DFT results

Within r²SCAN ΔSCF on r²SCAN+rVV10 geometries, a surface O atom (bonded to Si, and to Si of the adsorbate; 0.3 Å below the adsorbate-free surface's top heavy atom) beside the adsorbed product of the step O-SiHMe(OEt)* + O3 → O-SiH(OEt)(OOOMe)* (earlier: SiHMe(OEt)2 binds at O-H and loses OEt as EtOH) on α-cristobalite SiO2 (101) with silanol number αOH = 4.9 nm⁻² (single silanols) (coverage 0.61 × 10¹⁴ cm⁻²) (remark: its lab check passed, but had no case like this; the product may have lower forms) is found to have an O 1s binding energy (referenced to the vacuum level of the adsorbate-free surface, calibrated to one measured line) of 538.01 eV, an O 1s binding energy shift relative to the substrate peak of 0.04 eV, a ΔBE_initial(O 1s) vs. substrate peak of 0.02 eV and a final-state contribution to the O 1s core-level shift relative to the substrate peak of 0.02 eV.

An H atom (neighbours Ga at 1.54 Å (which has 3 O); nearest O at 2.28 and 2.49 Å) at an O vacancy with one H 2.0 Å away (charge -1; as H on metal; the missing O was bonded to 3 Ga; the metals nearest to the vacant site are Ga at 1.2 Å, Ga at 1.5 Å, Ga at 2.9 Å, Ga at 3.3 Å and Ga at 3.5 Å) in a-GaZnO (Ga:Zn = 5:1) was studied in r²SCAN (remark: such values missed their lab check, which had only other elements; a learned potential made the glass; metals trap two of the electrons; includes a lasting rearrangement of the glass), where its ²H C_Q equals 0.078 MHz and its quadrupolar asymmetry parameter ηQ equals 0.22.

An O atom (bonded to 1 Ga and 2 Zn; 3.90 Å from the defect) at interstitial H (charge +1; as a hydroxyl; nearest metals Ga at 2.4 Å, Ga at 2.5 Å, Ga at 2.6 Å, Zn at 2.9 Å and Zn at 3.1 Å) in amorphous Ga-Zn oxide (Ga:Zn = 1:1) was studied in LAK on r²SCAN geometries (remark: such values missed their lab check; a learned potential made the glass; includes a lasting rearrangement of the glass; the sign means little, as η is near 1), where its ¹⁷O QCC (C_Q) equals -3.62 MHz.

A W atom (bonded to 3 O at 2.06 to 2.26 Å and 5 W at 2.69 to 3.20 Å; bonded to the added O; in the electrode's outer plane) at interstitial O (1.4 Å outside the electrode's outer plane) in a stack of W(110)/a-HfO2/W(110) stack with 6.2 extra O atoms per nm² was studied in r²SCAN (remark: one small model of the interface; the stack has a lower, rebuilt form), where its net atomic charge of W from Bader analysis of the ground state equals 0.74 e.

An O atom (of a hydroxyl; neighbours Ga at 2.10 Å (which has 5 O), In at 2.19 Å (6 O), In at 2.28 Å (6 O); H at 0.975 Å; 0.98 Å from the defect) at interstitial H (charge +1; as a hydroxyl; nearest metals In at 2.5 Å, Ga at 2.7 Å, In at 2.7 Å, In at 2.8 Å and Ga at 2.9 Å) in a-InGaO (In:Ga = 1:1) was studied in HSE06 ΔSCF on r²SCAN geometries (remark: a learned potential made the glass; without the cell's charged background, about 0.2 eV higher per unit of positive charge), where its ΔEB(O 1s) with respect to the pristine-film O average equals 1.30 eV.

Within HSE, oxygen interstitial (O_i) in amorphous In-Ga oxide with In:Ga = 1:5 (at a site where it sits at charge 0 as a peroxide ion, one O bonded to Ga at 1.87 and 2.12 Å, the other O to Ga at 1.89 Å) (remark: a learned potential made the glass; not checked against measurements, and a related check on crystals missed; the RPA puts such levels lower in energy; one site in one model; includes a lasting rearrangement of the glass) is found to have a transition level (0/2−) below Ec of 1.57 eV.

C substituting for O paired with Sc substituting for Zr in monoclinic O2Zr (S = 1/2 center of charge 0 and roughly C1 symmetry, on the O site coordinated by 3 Zr at 2.09 Å on average) was studied in DD-PBE0 on HSE06 geometries (remark: this charge is never the stable one), where its summed spin population Σρ(C) equals 0.63 electrons, its summed spin population Σρ(O) equals 0.23 electrons, its summed spin population Σρ(Sc) equals 0.05 electrons and its summed spin population Σρ(Zr) equals 0.09 electrons.

the step Si3H8* → SiH3SiH2SiH2* + H* on Cp-precovered CoSi(100) (Co/Si termination, 1.9 Cp nm⁻²) (surface cell area 1.56 nm²) was studied in r²SCAN+rVV10//rev-vdW-DF2 (remark: the same calculation in rev-vdW-DF2 missed its lab check on clean surfaces' barriers; an adsorbate has partly split; an adsorbed state may be short-lived; it may split as it lands; the slab's lower magnetic state isn't used), where its barrier height from the adsorbed reactant to the transition state equals 0.38 eV.

Within HSE, Li substituting for Mg paired with an O monovacancy in MgO in Fm-3m (charge 0, spin 1/2, about C4v symmetry, nucleus: Mg with 5 O at 2.03 to 2.09 Å, with the most spin) is found to have an e²qQ/h for ²⁵Mg of 5.17 MHz, an electric field gradient asymmetry parameter of 0.00, a net spin within the atom's Voronoi cell of 0.153 electrons, a s-projected spin magnetization within the atom's PAW sphere of 0.007 electrons, an atomic p spin population ρp (PAW sphere) of 0.009 electrons and a Nd↑ − Nd↓ in the atom's PAW sphere of 0.004 electrons.

Within r²SCAN with semicore states, an O atom (bonded to 3 Ga at 1.81 to 1.94 Å) in Ga2O3 in the amorphous state (no defects, quench #5) (remark: such values missed their lab check; a learned potential made the glass) is found to have a ¹⁷O QCC (C_Q) of -5.73 MHz.

the reaction RuCl4(g) + 7/6 Al(CH3)3(g) → RuAl(s) + 1/6 AlCl3(g) + 7/2 CH3Cl(g) was studied in rev-vdW-DF2 (remark: this method missed its lab check, putting depositions too far uphill), where its ΔEel for the reaction equals -3.06 eV, its reaction Gibbs energy at 200 °C with all gaseous species at partial pressures of 1 bar equals -3.50 eV, its reaction Gibbs energy at 300 °C with all gaseous species at partial pressures of 1 bar equals -3.60 eV and its reaction Gibbs energy at 400 °C with all gaseous species at partial pressures of 1 bar equals -3.70 eV.

The reaction Sb (adatom) + As (top layer) → Sb (top layer) + As (adatom) (an adatom's exchange into the top layer) on clean (110)-oriented InAs surface (1.57 nm² surface cell) was studied in r²SCAN+rVV10 (remark: not checked against measurements), where its activation energy equals 0.78 eV and its barrier for the back reaction out of an intermediate equals 0.54 eV.

the reaction AlI3* → AlI2* + I* on Al-terminated γ-TiAl(110) precovered with 8.8 CH3 per nm² (surface cell area 1.37 nm²) was studied in rev-vdW-DF2 (remark: this method missed its lab check on clean surfaces' barriers; the layer has a lower arrangement that the search missed; the barrier may be too high, as the path starts above the reactants' lowest state; the saddle has no imaginary mode on a rigid slab; the surface itself rearranges; the search may have missed a lower arrangement of the layer; may include a further rebuilding of the surface; the layer is metastable; the clean surface's value is doubtful), where its change in transition-state energy from the clean surface, with both energies relative to the gas equals 2.00 eV.

Al on Si's site next to N on O's site in Si2N2O in Cmc21 (charge 0, spin 1, about C1 symmetry, nucleus: N with 3 Si at 1.70 to 1.74 Å, 2.73 Å from the atom with the most spin) was studied in DD-PBE0 on HSE06 geometries, where its ¹⁴N isotropic hyperfine coupling constant equals 3.55 MHz, its nitrogen-14 anisotropic hyperfine parameter (A∥ − a)/2 equals 1.79 MHz, its e²Qq/h (¹⁴N) equals -1.96 MHz and its net spin within the atom's Voronoi cell equals 0.057 electrons.

Within RPBE on rescaled r²SCAN geometries, one additional O atom incorporated in an amorphous WN matrix (in one cell, at the highest saddle of the easiest endless path, with nearby atoms W 2.02, W 2.10, W 2.16, W 2.28 Å away, without zero-point energy) (remark: not checked against measurements; one hop may have a higher saddle; an unconverged hop may be higher; for H in metallic glasses such barriers are mostly above the measured ones; a learned potential made the glass) is found to have a diffusion barrier of 2.35 eV.

Within PBE0-D3(BJ)/SMD//B3LYP-D4, HF2⁻-induced splitting of SiF3-N(CH3)SiH3 (SiCN model cluster) at its Si–N bond under aqueous conditions (associative pathway, 3 additional explicit waters, etchant concentration 1 mol/L) (remark: this method missed its lab check; ωB97M-V's Si-N barriers are far below those from measured etch rates) is found to have a Gibbs free energy of activation ΔG‡ at 25 °C for the greatest climb from the reactants or any previously reached minimum of 38.6 kJ mol⁻¹ and a log10 k (Eyring, per bond, k in s⁻¹, 25 °C, 1 M etchant) of 6.0.